crystal	system	functional	remark	result
SiCl(CH<sub>3</sub>)<sub>3</sub> + CH<sub>3</sub>OH → SiCl(CH<sub>3</sub>)<sub>2</sub>(OCH<sub>3</sub>) + CH<sub>4</sub> (gas-phase protonolysis)	-	ωB97X-D3(BJ)	-	singlet TS entropy relative to isolated reactants (T = 298 K, p = 1 bar) -159.0 J/(mol K); vibrational zero-point component of Δ‡H on the singlet PES referenced to the separated reactants -3.3 kJ mol⁻¹
gas-phase oxidative addition CoCp(CO) + H2O → CoHCp(OH)(CO)	-	ωB97X-D3(BJ)	-	singlet TS entropy relative to isolated reactants (T = 298 K, p = 1 bar) -164.9 J/(mol K); vibrational zero-point component of Δ‡H on the singlet PES referenced to the separated reactants 2.2 kJ mol⁻¹
gas-phase silylation Cu(hfac)(vtms) + SiH4 → Cu(SiH3)(vtms) + Hhfac	Hhfac: hexafluoroacetylacetone (enol), hfac: hexafluoroacetylacetonate, vtms: vinyltrimethylsilane, SiC5H12	ωB97X-D3(BJ)	-	singlet TS entropy relative to isolated reactants (T = 298 K, p = 1 bar) -134.4 J/(mol K); vibrational zero-point component of Δ‡H on the singlet PES referenced to the separated reactants -4.1 kJ mol⁻¹
the gas-phase oxygen transfer MoCl4 + N2O → MoOCl4 + N2	-	ωB97X-D3(BJ)	-	entropy of activation at 298 K and 1 bar relative to the separated reactants on the triplet path -130.2 J/(mol K); zero-point correction to the triplet barrier height measured from the separated reactants -7.7 kJ mol⁻¹
gas-phase reaction HfCpCl3 + Si(NH2)(OSiH3)3 → Hf(NHSi(OSiH3)3)Cl3 + CpH	second reactant: a molecular model of an amino group on oxide; surface modeled: silicon oxynitride	ωB97X-D3(BJ)	another of the model's groups binds in the highest saddle, which may lie too low	singlet TS entropy relative to isolated reactants (T = 298 K, p = 1 bar) -252.0 J/(mol K); vibrational zero-point component of Δ‡H on the singlet PES referenced to the separated reactants -7.3 kJ mol⁻¹
gas-phase reaction CoCp(CO)2 + Si(OH)4 → Co(OSi(OH)3)(CO)2 + CpH	second reactant: a molecular model of a silanol, in a model with no Si-H; surface modeled: silica	ωB97X-D3(BJ)	-	singlet TS entropy relative to isolated reactants (T = 298 K, p = 1 bar) -176.5 J/(mol K); vibrational zero-point component of Δ‡H on the singlet PES referenced to the separated reactants -11.0 kJ mol⁻¹
MoF<sub>6</sub> + SiCl<sub>4</sub> → MoClF<sub>5</sub> + SiCl<sub>3</sub>F (gas-phase ligand exchange)	-	ωB97X-D3(BJ)	-	singlet TS entropy relative to isolated reactants (T = 298 K, p = 1 bar) -167.6 J/(mol K); vibrational zero-point component of Δ‡H on the singlet PES referenced to the separated reactants 4.9 kJ mol⁻¹
oxidative addition reaction Ru(CH<sub>2</sub>CHCHCH<sub>2</sub>)(CO)<sub>2</sub> + SiH<sub>2</sub>Cl<sub>2</sub> → Ru(CH<sub>2</sub>CHCHCH<sub>2</sub>)(SiH<sub>2</sub>Cl)Cl(CO)<sub>2</sub> in the gas phase	-	ωB97X-D3(BJ)	-	singlet TS entropy relative to isolated reactants (T = 298 K, p = 1 bar) -197.0 J/(mol K); vibrational zero-point component of Δ‡H on the singlet PES referenced to the separated reactants 5.5 kJ mol⁻¹
gas-phase reaction Zr(N(CH3)2)4 + Si(NH2)4 → Zr(NHSi(NH2)3)(N(CH3)2)3 + HN(CH3)2	second reactant: a molecular model of an amino group; surface modeled: silicon nitride	ωB97X-D3(BJ)	another of the model's groups binds in the highest saddle, which may lie too low	singlet TS entropy relative to isolated reactants (T = 298 K, p = 1 bar) -215.5 J/(mol K); vibrational zero-point component of Δ‡H on the singlet PES referenced to the separated reactants 1.0 kJ mol⁻¹
gas-phase ligand exchange SiH3N(CH3)2 + AlH(CH3)2 → SiH4 + Al(N(CH3)2)(CH3)2	-	ωB97X-D3(BJ)	-	singlet TS entropy relative to isolated reactants (T = 298 K, p = 1 bar) -200.7 J/(mol K); vibrational zero-point component of Δ‡H on the singlet PES referenced to the separated reactants 12.2 kJ mol⁻¹
the gas-phase oxidative addition Rh(acac) + SiH2Cl2 → Rh(SiH2Cl)(acac)Cl	acac: acetylacetonate	ωB97X-D3(BJ)	a ground state's spin is unsure	entropy of activation at 298 K and 1 bar relative to the separated reactants on the triplet path -172.5 J/(mol K); zero-point correction to the triplet barrier height measured from the separated reactants 1.8 kJ mol⁻¹
the gas-phase ligand exchange Mo(CH2CHCH2)Cp(CO)2 + Si2H6 → MoHCp(CO)2 + CH2CHCH2SiH2SiH3	-	ωB97X-D3(BJ)	-	singlet TS entropy relative to isolated reactants (T = 298 K, p = 1 bar) -170.4 J/(mol K); vibrational zero-point component of Δ‡H on the singlet PES referenced to the separated reactants 2.6 kJ mol⁻¹